Simulation summary

Compound; Space group; System; Method; Seebeck coefficient S at T = 600 K and doping concentration 1e+18 cm⁻³ [μV/K]; Seebeck coefficient S at T = 600 K and doping concentration 1e+19 cm⁻³ [μV/K]; Seebeck coefficient S at T = 600 K and doping concentration 1e+20 cm⁻³ [μV/K]; Seebeck coefficient S at T = 600 K and doping concentration 1e+21 cm⁻³ [μV/K]
KAsF6; R-3; electrons; HSE06+SOC; -560; -362; -177; -51